Calculated properties

[rev-vdW-DF2//r2SCAN+rVV10] SiO₂ (amorphous, F coverage 4.1 nm⁻²), etch step (*O)2SiF2 + HF(g) + NH3(g) → (*O)SiF3 + *OH + NH3(g) (HF breaking the Si-O back bond, with NH3 as the proton's relay), Si site with initial bond lengths Si-F 1.56, 1.58 Å and Si-O 1.60, 1.61 Å, breaking the 1.61 Å bond, 1.45 nm² cell (remark: not checked against measurements; one patch of a glass that a learned potential made; one site of one small amorphous model; the surface is metastable, as it has a lower form): reaction energy (from the separated reactants to the separated products) = -0.31 eV, reaction energy (from the separated reactants to the adsorbed products, before desorption) = -1.07 eV, desorption energy of the gaseous product = 0.76 eV
[PBEsol on HSE06 geometries] beta-silicon nitride (P6₃/m), substitutional boron impurity at the silicon site, charge 0, spin 1/2, about Cs symmetry, nucleus: Si with 4 N at 1.73 to 1.75 Å, 4.13 Å from the atom with the most spin, mean of 2 alike (remark: the isotropic part lacks core polarization): isotropic ²⁹Si hyperfine coupling a = 2.01 MHz, axial ²⁹Si hyperfine coupling b (A∥ = a + 2b) = -0.14 MHz
[ωB97M-V//ωB97X-D3(BJ)] the reactant complex of the gas-phase oxidative addition Rh(C2H4)(acac) + SiH2Cl2 → RhH(SiHCl2)(C2H4)(acac), singlet; acac: acetylacetonate (remark: not checked against measurements): enthalpy at 298 K relative to the separated reactants = -80.2 kJ/mol
[ωB97M-V//ωB97X-D3(BJ)] gas-phase dissociation GaMe(SH)⁻ → GaMe + SH⁻ (remark: not checked against measurements): dissociation energy at 0 K = 1.40 eV
[HSE06 ΔSCF on r2SCAN+rVV10 geometries] bare m-ZrO₂(1̄11) surface, surface O atom (bonded to N of the adsorbate; 2.7 Å above the adsorbate-free surface's top heavy atom) beside reacted NF3 (split into NO (with O from the slab, with no bond to the surface) and 3 × F (on Zr)), adsorbate coverage of 0.75 per nm² (remark: its lab check passed, but had no case like this; other products may be lower; less sure, as electrons probably drifted into a level that the hole pulls down; functionals disagree widely): core-level O 1s binding energy (from the vacuum level of the adsorbate-free surface, calibrated to one measured line) = 542.65 eV, core-level O 1s binding-energy shift (relative to the substrate's own line) = 7.47 eV
[binary-encounter-Bethe (BEB) theory on Hartree-Fock orbitals with an ωB97M-V threshold] gaseous Ru(allyl)Br, name: (allyl)bromoruthenium (remark: not checked against measurements; Hartree-Fock's electronic state may differ from DFT's): peak total electron-impact ionization cross section = 16.2 Å², electron energy at the peak of the ionization cross section = 72 eV
[r2SCAN] a-InGaZnO₄ obtained at a quenching rate of 3 K ps⁻¹, Zn atom (bonded to 4 O; 3.44 Å from the defect) at an O vacancy (charge 0; the missing O was bonded to 1 In, 1 Ga and 1 Zn; nearest metals Ga at 1.5 Å, Zn at 1.8 Å, In at 1.8 Å, In at 3.4 Å and Zn at 3.4 Å) (remark: such values missed their lab check; a learned potential made the glass; the sign means little, as η is near 1): quadrupole coupling C_Q of ⁶⁷Zn = 20.3 MHz, field-gradient asymmetry η = 0.93
[HSE06 + Boltzmann transport with a constant relaxation time] PtGa (P213), r2SCAN structure (remark: the same calculation in r2SCAN missed its lab check on Hall coefficients for a constant mean free path): ordinary weak-field Hall coefficient at 295 K (negative if electron-like) = 7.00 ×10⁻¹⁰ m³/C